Simulation summary

compound; symmetry; system; method; remark; result
Ta4Mo; No. 166; -; r²SCAN; -; "a 4.613 Å; c 14.22 Å; volumetric mass density 15.58 g/cm^3; mean nearest-neighbour distance 2.779 Å"
GaGe2Sb; No. 122; at 6 GPa; r²SCAN; without LO-TO splitting; highest phonon wavenumber at q = 0 (without LO–TO splitting) 309 cm^-1
K2MnI5Br; No. 107; -; GGA-PBEsol; -; "density of states N(E) averaged over approximately EF ± 0.2 eV 0.273 states/eV per atom; spin polarization P close to the Fermi level 22.58 %; maximum local spin moment 3.162 Bohr magnetons"
Cd2AgGaTe4; I-42m; on the lattice of Mg2AgGaTe4; HSE; -; calculated VBM–CBM gap 1.41 eV
MoTeS4; No. 10; (100) plane strained biaxially by +2%; r2SCAN+rVV10; -; minimum optical phonon frequency ω_min at the Γ point (imaginary modes negative) 81.15 cm^-1
V3Si2Ge4; No. 5; -; optB88-vdW; -; density of states N(E) averaged over approximately EF ± 0.4 eV 0.505 states/eV per atom
NbVO5; No. 129; -; CHGNet 0.3.0 (machine-learned potential); -; "G_Hill 25.71 GPa; Young's modulus (Voigt–Reuss–Hill average) 67.93 GPa; elastic constant C11 143.4 GPa; elastic constant C12 44.18 GPa; elastic constant C13 47.35 GPa; elastic constant C33 59.89 GPa"
MgZnS2; No. 122; at 2 GPa; DD-r2SCANH; -; calculated direct gap Eg,dir 4.932 eV